First-principles data

MoGeP (P4/nmm) by r²SCAN => mass per unit volume 7.311 g/cm^3, mean nearest-neighbour distance 2.509 Å, a-axis lattice constant 3.450 Å, length of lattice vector c 7.618 Å, mean distance d_avg of the 9 nearest atoms from the Mo site 2.641 Å
Al4PNSb2 (P-4m2) by r²SCAN => mass per unit volume 3.925 g/cm^3, mean nearest-neighbour distance 2.322 Å, a-axis lattice constant 3.922 Å, length of lattice vector c 10.90 Å, mean distance d_avg of the 4 nearest atoms from the N site 2.090 Å
Ta6AlGa (Pm-3) by r²SCAN => mass per unit volume 14.22 g/cm^3, mean nearest-neighbour distance 2.655 Å, a-axis lattice constant 5.169 Å, mean distance d_avg of the 12 nearest atoms from the Ga site 2.891 Å
PdPtSi (P4/nmm, No. 129) by r²SCAN => mass per unit volume 12.54 g/cm^3, mean nearest-neighbour distance 2.351 Å, a-axis lattice constant 3.740 Å, length of lattice vector c 6.240 Å, mean distance d_avg of the 12 nearest atoms from the Pd site 2.702 Å
V4SiS8 (F-43m, No. 216) by GGA-PBEsol => mass per unit volume 3.850 g/cm^3, mean nearest-neighbour distance 2.221 Å, a-axis lattice constant 9.445 Å, mean radius of the first coordination shell around the sulfur site 2.230 Å
Zn5NiV4O16 (C2/m) by HSE => mass per unit volume 4.865 g/cm^3, mean nearest-neighbour distance 1.779 Å, a-axis lattice constant 11.54 Å, b-axis length 6.039 Å, length of lattice vector c 8.281 Å, β angle of the conventional unit cell 90.02 °
Sn4Co2Pd (R-3m, No. 166) by r²SCAN => mass per unit volume 8.825 g/cm^3, mean nearest-neighbour distance 2.605 Å, a-axis lattice constant 4.081 Å, length of lattice vector c 27.36 Å, mean distance d_avg of the 8 nearest atoms from the Co site 2.638 Å
Ta3CN2 (P-62m, No. 189) by r²SCAN => mass per unit volume 14.70 g/cm^3, mean nearest-neighbour distance 2.235 Å, a-axis lattice constant 5.148 Å, length of lattice vector c 2.869 Å, mean distance d_avg of the 6 nearest atoms from the Ta site 2.237 Å
TaIrCoNi (I-4m2) by r²SCAN => mass per unit volume 15.26 g/cm^3, mean nearest-neighbour distance 2.628 Å, a-axis lattice constant 3.716 Å, length of lattice vector c 7.733 Å, mean distance d_avg of the 12 nearest atoms from the Co site 2.663 Å
NbSi (Pnma, No. 62) by r²SCAN => mass per unit volume 6.550 g/cm^3, mean nearest-neighbour distance 2.507 Å, a-axis lattice constant 6.512 Å, b-axis length 3.753 Å, length of lattice vector c 5.020 Å, mean distance d_avg of the 7 nearest atoms from the Nb site 2.650 Å
HgAgSbO4 (I-4, No. 82) by r²SCAN => mass per unit volume 6.887 g/cm^3, mean nearest-neighbour distance 2.010 Å, a-axis lattice constant 6.101 Å, length of lattice vector c 6.403 Å, mean distance d_avg of the 4 nearest atoms from the Hg site 2.271 Å
Pd2B (I4/mcm, No. 140) by r²SCAN => mass per unit volume 10.55 g/cm^3, mean nearest-neighbour distance 2.327 Å, a-axis lattice constant 5.386 Å, length of lattice vector c 4.854 Å, mean distance d_avg of the 15 nearest atoms from the Pd site 2.727 Å [experiment: Pd2B (anti-CaCl2 type, Pnnm): density = 9.93 g/cm³ (calculated from lattice constants, X-ray)]
Cd3ZnS4 (Pm-3m, No. 221) by r²SCAN => mass per unit volume 5.678 g/cm^3, mean nearest-neighbour distance 2.687 Å, a-axis lattice constant 5.374 Å, mean interatomic distance between cadmium and its 6 nearest neighbouring atoms 2.687 Å, mean interatomic distance between zinc and its 6 nearest neighbouring atoms 2.687 Å
InAl2As2Bi (Pm) by r²SCAN => mass per unit volume 5.336 g/cm^3, mean nearest-neighbour distance 2.558 Å, a-axis lattice constant 7.424 Å, b-axis length 4.236 Å, length of lattice vector c 10.44 Å, β angle of the conventional unit cell 90.42 °
Zn4CdTe5 (R3m, No. 160) by HSE => mass per unit volume 5.559 g/cm^3, mean nearest-neighbour distance 2.675 Å, a-axis lattice constant 4.399 Å, length of lattice vector c 54.12 Å, mean distance d_avg of the 4 nearest atoms from the Te site 2.699 Å
SiGe3 (Cmcm, No. 63) by r²SCAN => mass per unit volume 4.631 g/cm^3, mean nearest-neighbour distance 2.402 Å, a-axis lattice constant 7.932 Å, b-axis length 11.22 Å, length of lattice vector c 3.966 Å, mean distance d_avg of the 4 nearest atoms from the Si site 2.405 Å